When Ba2CaCl6 (space group P-62m) (on the lattice of Ba2SrCl6) is calculated with PET-OMat-S (machine-learned potential), the wavenumber of the lowest-lying optical phonon at the Brillouin zone centre (negative if imaginary) is 47.80 1/cm.
When AlPtNiTi (space group F-43m) (at a pressure of 8 GPa) is calculated with BEEF-vdW, the cell volume per atom is 13.7 Å³ per atom.
When Zn$_{4}$SnSe$_{5}$ (space group Imm2) is calculated with LDA, the orientationally averaged effective hole mass (harmonic average) is 1.122 m0.
We ran PET-OMat-S (machine-learned potential) on ZnHgCdS$_{3}$ (space group Pmm2) and found that its cell volume per atom is 24.2 Å³ per atom.